Simulation summary

HSE06 run on monoclinic BaYB2O6 (C2/c) finished: maximum absolute local magnetic moment on O (atomic-sphere integration) = 0.17 Bohr magnetons
r²SCAN run on rhombohedral Zn8Au6Ge (R-3) finished: cell volume per atom = 17.4 A^3/atom
r²SCAN run on ScPdCuAu (I-4m2) finished: NN Pd–Au separation = 2.81 Å, NN Sc–Cu separation = 2.81 Å
r2SCAN+rVV10 run on cubic TiAg3KS4 (P-43m) finished: mean Bader basin volume V_Bader of K = 23.3 Å^3, mean Bader basin volume V_Bader of Ag = 24.3 Å^3, mean Bader basin volume V_Bader of Ti = 9.8 Å^3, mean Bader basin volume V_Bader of S = 30.7 Å^3
r²SCAN run on hexagonal PbPdLa (P-62m) finished: CIE 1976 lightness = 77, a* = -1, color parameter b* = 6, CIELAB chroma C* = 7
r²SCAN run on Ca4La2As3O2 (I4/mmm) finished: real permittivity ε′ at 633 nm = 8.1, absorptive part ε_2 of the complex permittivity for 633 nm light = 1.9
r²SCAN run on tetragonal SnGa3Rh4Sr2 (P-4m2) (remark: metallic, and in good metals electrons carry most of the heat) finished: bulk/shear modulus ratio = 3.25, longitudinal acoustic velocity = 4.33 km/s, transverse acoustic velocity = 2.02 km/s, Debye-averaged speed of sound = 2.28 km/s, Debye temperature (Θ_D) = 251 K, theoretical minimum κ_L = 0.64 W/(m·K)
r²SCAN run on tetragonal Ag3K2F8 (P4/mmm) finished: per-atom electron population of the occupied K(3p) states = 6.0, DOS-weighted average of E − E_F over occupied K 3p states = -11.98 eV, per-atom electron population of the occupied Ag(4d) states = 9.3, DOS-weighted average of E − E_F over occupied Ag 4d states = -3.04 eV, per-atom electron population of the occupied F(2p) states = 5.7, DOS-weighted average of E − E_F over occupied F 2p states = -3.73 eV